{"formula": "CH3CH(CH3)OH* → CH3CH(CH2)OH* + H* on Mo(110) precovered with 2.9 (CH3)3CN/nm²", "case": "periodic surface cell of 1.75 square nanometres", "xc": "RPBE//rev-vdW-DF2", "remark": "the clean surface's cell may differ in width", "coverage-induced shift of the transition-state energy from its clean-surface value, both relative to the gas phase [eV]": 1.23}
{"formula": "reaction SiHCl3* → SiCl3* + H* on Si-terminated C54-TiSi2(111) precovered with 3.9 (Cp) per nm²", "case": "periodic surface cell of 1.82 square nanometres", "xc": "RPBE//rev-vdW-DF2", "remark": "the layer has a lower arrangement that the search missed; DFT didn't follow the whole path; the saddle is mainly another motion than the bond's breaking; the clean surface's cell may differ in width; the clean surface's value is doubtful; it binds differently on the clean surface", "coverage-induced shift of the transition-state energy from its clean-surface value, both relative to the gas phase [eV]": 2.06}
{"formula": "N2O* → N2* + O* on Ru(0001) with 1.3 1,5-cyclooctadiene molecules per nm² preadsorbed", "case": "1.59 nm² cell, cod: 1,5-cyclooctadiene", "xc": "rev-vdW-DF2", "remark": "this method missed its lab check on clean surfaces' barriers; the clean surface's value is doubtful; the clean surface's cell may differ in width", "coverage-induced shift of the transition-state energy from its clean-surface value, both relative to the gas phase [eV]": -0.11}
{"formula": "Langmuir–Hinshelwood step Ir(CH2CHCH2)3* + O* → Ir(CH2CHCH2)2(CH2CHCH)* + OH* on the (111) surface of Ir precovered with 7.4 O per nm²", "case": "periodic surface cell of 1.61 square nanometres", "xc": "RPBE//rev-vdW-DF2", "remark": "the barrier may be far too high, as the path may not begin at the reactant's lowest pose; it binds differently on the clean surface; the clean surface's cell may differ in width", "coverage-induced shift of the transition-state energy from its clean-surface value, both relative to the gas phase [eV]": 1.52}
{"formula": "reaction Rh(C2H4)2(Cp)* → Rh(cyclo[CCHCHCHCH])(C2H4)2* + H* on Rh(211) precovered with 11.2 H per nm²", "case": "periodic surface cell of 1.78 square nanometres", "xc": "RPBE//rev-vdW-DF2", "remark": "the clean surface was searched harder than the layer; the clean surface's value is doubtful", "coverage-induced shift of the transition-state energy from its clean-surface value, both relative to the gas phase [eV]": 1.18}
{"formula": "reaction Ni(acac)2* → Ni(acac)* + acac* on Ni/Si-terminated NiSi(111) precovered with 7.8 Ni per nm²", "case": "1.54 nm² cell, acac: acetylacetonate", "xc": "RPBE//rev-vdW-DF2", "remark": "the surface itself rearranges; DFT didn't follow the whole path; the clean surface's value is doubtful; it binds differently on the clean surface", "coverage-induced shift of the transition-state energy from its clean-surface value, both relative to the gas phase [eV]": 0.01}
{"formula": "SiH2I2* → SiHI2* + H* on the Si-terminated CoSi2(111) surface with 0.7 iPr-DAD/nm² preadsorbed", "case": "1.49 nm² cell, iPr-dad: 1,4-diisopropyl-1,4-diazabutadiene", "xc": "RPBE//rev-vdW-DF2", "remark": "the saddle is mainly another motion than the bond's breaking; the clean surface's cell may differ in width; the clean surface's value is doubtful", "coverage-induced shift of the transition-state energy from its clean-surface value, both relative to the gas phase [eV]": 0.14}